Calculated properties

Within rev-vdW-DF2, Na2ReNCl4 (space group Imm2) is found to have a formation energy per atom of -1.10 eV per atom.

Within r²SCAN, beryllium silicon nitride (space group Pmc21) is found to have a formation energy per atom of -1.40 eV per atom.